crystal; symmetry; functional; density [g/cm³]; energy above competing phases [meV/atom]; cohesive energy [eV/atom]; states at Fermi level [per eV per atom]
YAsS; Pnma, No. 62; r2SCAN+rVV10; 5.27; -82; 5.33; 0.01